DFT results

Within PBEsol, In2GaAlO6 (space group Cm) is found to have a mean electron effective mass of 0.23 m_e.